wurtzite AlN (space group P63mc), B on Al's site next to a vacancy of Al, charge -1, C1 symmetry, atom: the defect's B, with 4 N as neighbours by r2SCAN -> on-site force constant (stiffest axis, with all other atoms held) 20.1 eV/Å², on-site force constant (middle axis, with all other atoms held) 15.8 eV/Å², on-site force constant (softest axis, with all other atoms held) 12.5 eV/Å²
β-silicon carbide, carbon–carbon defect pair (C_Si–C_Si), 3C polytype, charge +1, Cs symmetry, atom: the defect's C with the shorter distance to its nearest C, with 3 C as neighbours by r2SCAN -> on-site force constant (stiffest axis, with all other atoms held) 29.9 eV/Å², on-site force constant (middle axis, with all other atoms held) 29.2 eV/Å², on-site force constant (softest axis, with all other atoms held) 15.4 eV/Å²